First-principles data

bare α-quartz SiO2(0001), closed by siloxane bridges, etch step (*O)4Si + HF(g) + NH3(g) → (*O)3SiF + *OH + NH3(g) (HF breaking the Si-O back bond, with NH3 as the proton's relay), 1.44 nm² cell; HSE06-D3(BJ)//r2SCAN+rVV10 with a ωB97M-V cluster correction (remark: not checked against measurements); co-adsorption energy of both molecules before reaction (negative if bound) -0.89 eV